Calculated properties

At the r2SCAN with the RPA's correction level, a neutral N vacancy in Sc5Hf3N8 (space group R-3m) shows an energy of a vacancy of N with the RPA's correction of 4.39 eV.
At the r²SCAN level, an isolated Cu impurity in Zr₅BN₄ (space group I4/m, no. 87) shows a heat of solution of Cu of 1.69 eV, a heat of solution of Cu at saturation of 1.86 eV, a change of volume by one atom of Cu of 5.9 Å³ and an excess of the heat at saturation over that from the element of 0.18 eV.
According to r²SCAN, Y4GaTe3 (space group Cmmm) has a volume of 28.8 Å³ per atom.
According to GGA-PBEsol, a (100) slab of C15 Laves phase CeIr₂ has a work function of 3.65 eV.
At the r²SCAN level, MgZr₃Ni₈ (space group R3m, no. 160) shows a formation energy of -0.40 eV per atom.
At the r²SCAN level, interstitial copper (Cuᵢ) in Gd₃AlO₆ (space group Cmc2₁, no. 36) shows a binding energy of one added Cu atom of -4.40 eV, a volume that one added Cu atom takes up of 11.2 Å³ and a change of the cell's net moment with one Cu atom added of 1 μB.
At the HSE level, Al₂SeS₂ (space group I4₁md, no. 109) shows a calculated least direct gap of 4.00 eV and a calculated band gap with spin-orbit coupling of 3.81 eV.
At the HSE level, Ca4SnN4 (space group P-1) shows a volume of 16.6 Å³ per atom.
At the r²SCAN level, a (011) slab of Mn₆Fe₇ (space group P1̄, no. 2) shows a work function of 3.79 eV.
According to r²SCAN, Gd11ScAl20O48 (space group F222) has a calculated band gap of 4.60 eV.
According to r²SCAN, Cd₇Ga (space group P6̄m2, no. 187) has an elongation of the equilibrium shape of 1, a flatness of the equilibrium shape of 1.6, a mean surface energy of the equilibrium shape of 0.39 J/m², a formation energy of a 5 nm particle of 0.122 eV per atom and a share of the equilibrium shape on {0001} of 38.5 %.
According to r²SCAN, a (102) slab of Fe₂ReAl (space group P4/mmm, no. 123) has a work function of 4.81 eV.
According to r2SCAN+rVV10, YSc2O4 (space group Cmcm) has a shear modulus of 103 GPa and a Young's modulus of 262 GPa.
At the the study of a defect (r2SCAN, against HSE06's band edges) level, interstitial silver (Agᵢ) in Mg₂ZnO₃ (space group P3̄m1, no. 164) shows a defect's formation energy in mid-gap, under the growth that favours it of 6.47 eV and a mid-gap cost of interstitial Ag from its element of 6.47 eV.
At the r²SCAN level, Hf₄FeSn₂ (space group I4/mcm, no. 140) shows a net magnetic moment of 0.00 μB per atom.
According to r²SCAN, ScTiNi2Sn2 (space group R3m) has a bulk modulus of 118 GPa.